Calculated properties

A neutral O vacancy (site 1 of 3) in BaCuB2O5 [C2] (27-atom cell) was studied in optB88-vdW, where its net spin magnetic moment per cell equals 3 μ_B and its maximum site-projected spin moment equals 0.539 μ_B.
Within PBE+D3, a neutral Si vacancy (site 2 of 2) in GeSi3O8 [C2] (24-atom cell) is found to have a net spin magnetic moment per cell of 4 μ_B and a maximum site-projected spin moment of 0.976 μ_B.
A neutral Sc vacancy in ScAl3O6 [P-3m1] (40-atom cell) was studied in SCAN, where its net spin magnetic moment per cell equals 3 μ_B and its maximum site-projected spin moment equals 0.370 μ_B.
Within PBEsol+U, a substitutional copper impurity at the zinc site in ordered Cd₀.₅Zn₀.₅O [P3m1, no. 156] (1 in every 9, with -2.4% equibiaxial strain parallel to (0001) in the ordered crystal's frame) is found to have a net spin magnetic moment per cell of 1.074 μ_B and a maximum site-projected spin moment of 0.549 μ_B.
A substitutional fluorine impurity at the oxygen site (1-fold site) in PbTi₂SnO₆ [P4mm, no. 99] (dopant: F, 16.7%) was studied in AM05+U, where its net spin magnetic moment per cell equals 1 μ_B and its maximum site-projected spin moment equals 0.930 μ_B.
Within r2SCAN, a neutral vacant boron site (site 3 of 4) in ordered Al₀.₅Ga₀.₅B₂N₃ [Pm, no. 6] (simulation box of 24 atoms) is found to have a net spin magnetic moment per cell of 1 μ_B and a maximum site-projected spin moment of 0.514 μ_B.
A substitutional iodine impurity at the sulfur site (site 3 of 5) in ordered Hf₀.₇₅Zr₀.₂₅S₁.₂₅Se₀.₇₅ [Pm, no. 6] (site fraction 1/10) was studied in PBE (remark: doubtful), where its net spin magnetic moment per cell equals 0.000 μ_B and its maximum site-projected spin moment equals 0.000 μ_B.
Within PBE, a substitutional arsenic impurity at the sulfur site (site 3 of 3) in a sheet of ordered Hf₀.₈Zr₀.₂S₂ (dopant: As, 5%) (remark: doubtful) is found to have a net spin magnetic moment per cell of 0.333 μ_B and a maximum site-projected spin moment of 0.162 μ_B.
A substitutional germanium impurity at the boron site in AlBN₂ [Pmc2₁, no. 26] (site fraction 1/8) was studied in PBEsol, where its net spin magnetic moment per cell equals 1 μ_B and its maximum site-projected spin moment equals 0.105 μ_B.
A neutral vacant chlorine site in a sheet of Cu₂WP₂Cl₂ (simulation box of 28 atoms) was studied in r2SCAN+rVV10, where its net spin magnetic moment per cell equals 1 μ_B and its maximum site-projected spin moment equals 0.334 μ_B.
A neutral K vacancy in K2TaNbO6 [P4/mmm] (30-atom cell) was studied in PBEsol (remark: doubtful), where its net spin magnetic moment per cell equals 0.000 μ_B and its maximum site-projected spin moment equals 0.000 μ_B.
A substitutional molybdenum impurity at the tantalum site in ordered LiTa₀.₅Nb₀.₅O₃ [R3, no. 146] (site fraction 1/4) was studied in PBE, where its net spin magnetic moment per cell equals 0.998 μ_B and its maximum site-projected spin moment equals 0.637 μ_B.
Within LAK, Cl substituting for S (5-fold site) in Sr2SnS4 [Ama2] (12.5% Cl) is found to have a net spin magnetic moment per cell of 1 μ_B and a maximum site-projected spin moment of 0.354 μ_B.
Within PBEsol, Cu substituting for Mg (site 3 of 3) in MgZnO2 [Pm] (1 in 6) is found to have a net spin magnetic moment per cell of 0.997 μ_B and a maximum site-projected spin moment of 0.573 μ_B.
Neutral indium on the tantalum site in wolframite-type indium orthotantalate (simulation box of 24 atoms) was studied in PBEsol, where its net spin magnetic moment per cell equals 2 μ_B and its maximum site-projected spin moment equals 0.323 μ_B.
Within LDA, a neutral vacant indium site in wurtzite indium(III) nitride [P6₃mc, no. 186] (simulation box of 36 atoms) (remark: doubtful: the moment doesn't fit the electron count, so bands are partly filled on this k-mesh) is found to have a net spin magnetic moment per cell of 2.555 μ_B and a maximum site-projected spin moment of 0.408 μ_B.
Neutral hydrogen at an interstitial site in KCrO₂ (potassium chromite) [C2/m, no. 12] (simulation box of 32 atoms) was studied in mBJ, where its net spin magnetic moment per cell equals 1 μ_B and its maximum site-projected spin moment equals 2.730 μ_B.
A substitutional niobium impurity at the zirconium site (site 2 of 2) in ordered Hf₀.₂₅Zr₀.₇₅O₂ [P4̄m2, no. 115] (site fraction 1/12) was studied in PBE, where its net spin magnetic moment per cell equals 1 μ_B.
A neutral vacant copper site in CuCrS₂ (copper chromium disulfide) [R3m, no. 160] (simulation box of 28 atoms) was studied in PBEsol, where its net spin magnetic moment per cell equals 20 μ_B and its maximum site-projected spin moment equals 2.773 μ_B.
A neutral vacant phosphorus site (next to 4 Nb and 2 Ta) in ordered Ta₀.₅Nb₀.₅P [Imm2, no. 44] (simulation box of 36 atoms) was studied in vdW-DF-C09 (remark: doubtful), where its net spin magnetic moment per cell equals 0.004 μ_B and its maximum site-projected spin moment equals 0.000 μ_B.
Within PBEsol, a neutral vacant magnesium site in MgSiO₃ (magnesium metasilicate) [C2/m, no. 12] (simulation box of 30 atoms) (remark: doubtful: the moment doesn't fit the electron count, so bands are partly filled on this k-mesh) is found to have a net spin magnetic moment per cell of 1.779 μ_B and a maximum site-projected spin moment of 0.518 μ_B.
Within PBE, a substitutional manganese impurity at the ruthenium site in RuS₂ (ruthenium disulphide) [Pnnm, no. 58] (site fraction 1/8) is found to have a net spin magnetic moment per cell of 1 μ_B and a maximum site-projected spin moment of 1.114 μ_B.
Within PBE+D3(BJ), a substitutional bismuth impurity at the molybdenum site (site 1 of 3) in ordered MoS₀.₅Se₁.₅ [P6̄m2, no. 187] (site fraction 1/12) (remark: doubtful) is found to have a net spin magnetic moment per cell of 0.484 μ_B and a maximum site-projected spin moment of 0.169 μ_B.
A neutral vacant scandium site in Sc₂InN₃ [I4/mmm, no. 139] (simulation box of 30 atoms) was studied in PBE (remark: doubtful: the moment doesn't fit the electron count, so bands are partly filled on this k-mesh), where its net spin magnetic moment per cell equals 1.873 μ_B and its maximum site-projected spin moment equals 0.137 μ_B.